a (110)-oriented Al2RhRu surface [P4/mmm] (10.5 Å thick layer) was studied in BLYP (remark: doubtful), where its density of states within about 0.2 eV of the Fermi energy equals 0.577 states/eV per atom.

Within SevenNet-0+D3(BJ) (machine-learned potential), an atomically thin sheet of ordered W0.5Mo0.5Te2 [Cm] (1-layer slab) is found to have an energy of cleavage of 0.59 J/m2.